DFT results

| crystal | case | method | remark | ¹⁷O QCC (C_Q) [MHz] |
|---|---|---|---|---|
| amorphous InGaZnO4 | O atom (bonded to 2 In and 1 Ga at 1.81 to 2.32 Å), defect-free, quenched sample 5 | HSE06 on r²SCAN geometries | such values missed their lab check; a learned potential made the glass | -5.01 |